At the r2SCAN level, WNiP8 (tungsten nickel phosphide) (space group P-31c, #163) shows a colour parameter L* of 76, a redness (a*) of 0.00, a CIELAB yellow-blue coordinate b* of 3 and a chroma C* of 3.

According to r2SCAN, intermetallic MgTiCoNi (space group F-43m, #216) has a colour parameter L* of 79, a redness (a*) of 2, a CIELAB yellow-blue coordinate b* of 2 and a chroma C* of 3.